We ran DFT (r2SCAN) on Sr$_{2}$Pd$_{6}$InGe (space group C2/m) and found that its states at the Fermi level per eV per atom of its element (Sr 4d) is 0.16, its states at the Fermi level per eV per atom of its element (Pd 4d) is 0.17, its states at the Fermi level per eV per atom of its element (In 5s) is 0.039, its states at the Fermi level per eV per atom of its element (In 5p) is 0.43, its states at the Fermi level per eV per atom of its element (Ge 4s) is 0.038 and its states at the Fermi level per eV per atom of its element (Ge 4p) is 0.48.
We ran DFT (r2SCAN) on Cu$_{7}$As (space group Fm-3m) and found that its states at the Fermi level per eV per atom of its element (Cu 3d) is 0.086, its states at the Fermi level per eV per atom of its element (As 4s) is 0.11 and its states at the Fermi level per eV per atom of its element (As 4p) is 0.35.
We ran r2SCAN+rVV10 on Y$_{3}$HfSb$_{5}$ (space group P6$_{3}$/mcm) and found that its states at the Fermi level per eV per atom of its element (Y 4d) is 0.29, its states at the Fermi level per eV per atom of its element (Hf 5d) is 0.45, its states at the Fermi level per eV per atom of its element (Sb 5s) is 0.011 and its states at the Fermi level per eV per atom of its element (Sb 5p) is 0.38.
We ran DFT (r2SCAN) on CrMn3Ni12 (space group P4/mmm) and found that its states at the Fermi level per eV per atom of its element (Cr 3d) is 1.21, its states at the Fermi level per eV per atom of its element (Mn 3d) is 0.19 and its states at the Fermi level per eV per atom of its element (Ni 3d) is 0.52.